Task: estimate the HSE06@PBE result for an atomically thin sheet of Al5GaTe3Se3 (remark: doubtful).
Answer: ionization energy 5.80 eV

Q: What does PBE+D3(BJ) give for a (100)-oriented Cu2GaBS4 surface in I-4, tetragonal (10.2 Å film)?
A: The ionization energy is 5.44 eV.

Task: estimate the PBE+D3(BJ) result for a sheet of As2SSe2 in Cm (2 layers) (remark: doubtful).
Answer: ionization energy 5.11 eV

Measurements on GaP (F-43m) find an ionisation energy of 6.01 eV.
Q: What does GGA-PBE give for a (10-10)-oriented wurtzite gallium monophosphide surface in P63mc, hexagonal (6.7 Å film)?
A: The ionization energy is 5.33 eV.

When CdTe (F-43m) is measured, the ionisation energy is 5.8 eV.
Q: What does DFT-LDA give for a (10-10)-oriented wurtzite cadmium(II) telluride surface in P63mc, hexagonal (8.1 Å film)?
A: The ionization energy is 5.58 eV.

Task: estimate the GGA-PBE result for a neutral S-on-W antisite in a sheet of WS2 (36-atom cell).
Answer: ionization energy 5.21 eV

Task: estimate the PBE+D3(BJ) result for an atomically thin sheet of TiSnS4 in P2/m, monoclinic (1 layer).
Answer: ionization energy 6.34 eV

Task: estimate the HSE06@PBE result for an atomically thin sheet of PbSe (lead monoselenide) in Cmcm, orthorhombic (1 layer).
Answer: ionization energy 4.76 eV

Q: What does GGA-PBE give for a (100)-oriented Si5C surface in Imm2, orthorhombic (3.5 Å film)?
A: The ionization energy is 5.19 eV.

Task: estimate the PBE+D3(BJ) result for an atomically thin sheet of ordered InSe0.5S0.5 in P3m1, trigonal (1 layer) (remark: doubtful).
Answer: ionization energy 6.29 eV

Task: estimate the PBE+rVV10L result for a (110)-oriented surface of NaLaO2 (sodium lanthanum oxide) in I41/amd, tetragonal (5.1 Å film).
Answer: ionization energy 3.09 eV

Task: estimate the r2SCAN+rVV10 result for an atomically thin sheet of 3R-MoSSe in R3m, rhombohedral (2 layers) (remark: doubtful).
Answer: ionization energy 4.70 eV

Q: What does DFT-LDA give for a (11-20)-oriented α-germanium(II) telluride surface (12.5 Å film)?
A: The ionization energy is 4.78 eV.

Measurements on SnO (P4/nmm) find an ionisation energy of 4.65 eV (film, p-type, measured in air, photoelectron spectroscopy in air).
Q: What does r2SCAN+D3(BJ) give for an atomically thin sheet of SnO (tin(II) oxide) in Pmn21, orthorhombic (4 layers)?
A: The ionization energy is 5.18 eV.

Q: What does PBE+D3(BJ) give for an atomically thin sheet of ScSbSe2Te in R3m, rhombohedral (1 layer) (remark: doubtful)?
A: The ionization energy is 5.58 eV.

Task: estimate the r2SCAN+D3(BJ) result for an atomically thin sheet of MgSn2O3 in Cmc21, orthorhombic (2 layers).
Answer: ionization energy 5.10 eV

Q: What does r2SCAN+D4 give for an atomically thin sheet of Sb2SeTe2 in R3m, rhombohedral (3 layers) (remark: doubtful)?
A: The ionization energy is 5.34 eV.

Q: What does r²SCAN give for a (110)-oriented half-Heusler ScNiSb surface (10.7 Å film)?
A: The ionization energy is 3.89 eV.

When SiO2 (amorphous) is measured, the ionisation energy is 9.4 eV.
Q: What does SCAN give for a (110)-oriented surface of SiO2 (silicon(IV) oxide) in C2221, orthorhombic (8.8 Å film)?
A: The ionization energy is 7.34 eV.

Task: estimate the SCAN result for the (11-20) surface of Ga2AlAs3 in P3m1 (10.2 Å film).
Answer: ionization energy 5.27 eV

In the lab, AlN (P63mc) shows an ionisation energy of 9.5 eV (air-exposed epitaxial film, unchanged after sputter and anneal, synchrotron ARUPS).
Q: What does HSE06@PBE give for a (10-10)-oriented 2H-aluminium nitride surface (10.8 Å film)?
A: The ionization energy is 6.56 eV.

Task: estimate the DFT-LDA result for a (100)-oriented beta-gallium sesquioxide surface (11.9 Å film).
Answer: ionization energy 7.36 eV

Task: estimate the MS2 result for a (11-20)-oriented ordered CdS0.5Se0.5 surface in P3m1, trigonal (8.4 Å film).
Answer: ionization energy 6.14 eV

Task: estimate the r²SCAN result for a (110)-oriented Nowotny–Juza LiCdAs surface (8.9 Å film).
Answer: ionization energy 4.43 eV

Q: What does GGA-PBE give for a (110)-oriented ordered Mg0.6Zn0.4O surface in I4/mmm, tetragonal (4.3 Å film)?
A: The ionization energy is 5.11 eV.

Task: estimate the PW91 result for a (001)-oriented pyrite ferrous disulfide surface (8.0 Å film) (remark: doubtful).
Answer: ionization energy 4.95 eV

Q: What does GGA-PBE give for a (110)-oriented anatase-type zirconium(IV) oxide surface in I41/amd, tetragonal (4.2 Å film)?
A: The ionization energy is 5.00 eV.

Task: estimate the HSE06@PBE result for a (100)-oriented ordered Sn0.5Ge0.5O2 surface in Cmmm, orthorhombic (12.9 Å film).
Answer: ionization energy 9.33 eV

Task: estimate the PBEsol+D3 result for an atomically thin sheet of LiO4I in I41/a, tetragonal (3 layers).
Answer: ionization energy 8.21 eV

Q: What does SCAN give for a (110) surface slab of GaSb (gallium(III) antimonide) (about 11 Å thick)?
A: The ionization energy is 4.63 eV.

Experiment gives MgO (Fm-3m) an ionisation energy of 9.1 eV (UPS).
Task: estimate the HSE result for a (001)-oriented rock salt magnesium monoxide surface (16.8 Å film).
Answer: ionization energy 6.38 eV

Experiment gives GaS (P63/mmc) an ionisation energy of 6.5 eV.
Q: What does PBEsol+D3(BJ) give for an atomically thin sheet of β-gallium monosulfide (2 layers)?
A: The ionization energy is 5.94 eV.